Crystal, Symmetry, Theory, Volume per atom [Å3/atom]
monoclinic MoNbS₄, C2/m, r2SCAN+rVV10, 18.8